Calculated properties

| crystal | space group | case | theory | result |
|---|---|---|---|---|
| ordered GaP0.4As0.6 | No. 160 | on the lattice of In5P2As3 | r2SCAN | mean distance to the nearest neighbour 2.581 Å; mean distance from the Ga site to its 4 nearest neighbours 2.610 Å |
| Lu2Sc2S4BrCl3 | Fmm2 | - | r²SCAN+D3(BJ) | mean distance from Cl to its 2 nearest neighbours 2.538 Å |